r2SCAN+rVV10 gives a free-standing (112) film of 8 cation layers cut from tetragonal (P42/nmc) HfO2 (indexed on a 3.6 × 3.6 × 5.2 Å cell, with 1 × (3 O replaced by 2 N) on each face per 36 Å² cell) (remark: not checked against measurements; the film left that phase as it relaxed, and what it became depends on the search) a mean bond length of N bound to 4 cations (inside the film) of 2.14 Å and a mean Bader charge of N bound to 4 cations (inside the film) of -1.67 e.